DFT results

Compound  Symmetry  System  Functional  Remark  Result
La2FeAlO6  I4/m  Ru substituting for Fe, 1 in 4  AM05  not the ground state  total spin magnetic moment of the cell 16 Bohr magnetons; largest atomic spin magnetic moment 3.951 Bohr magnetons
CsAuTeSe$_2$  C2/c  neutral Au on the Te site, 30-atom cell, from the pure elements  DFT-PBEsol  -  ΔE_f 0.58 eV